Q: What does TASK on r2SCAN geometries give for rutile GeO$_{2}$ (P42/mnm) with W/(W+Ge) = 4.17% (1.5×10²¹ cm⁻³) (neutral dopants repeated periodically, r2SCAN lattice constants of the undoped host, site symmetry mmm (D$_{2h}$), SOC neglected) (remark: not checked against measurements; another form is close in energy, and other methods may prefer it)?
A: The mean energy of the second-lowest minority-spin W d level in the conduction band above the valence band edge is 5.56 eV, the minimum of the second-lowest minority-spin W d-derived conduction-band level relative to the valence band maximum is 5.41 eV, the upper edge of the second-lowest minority-spin W d level in the conduction band relative to the VBM is 5.74 eV, the occupation of the second-lowest minority-spin W d level in the CB is 0.0 % and the percentage of the second-lowest minority-spin W d level in the conduction band localized on W is 70 %.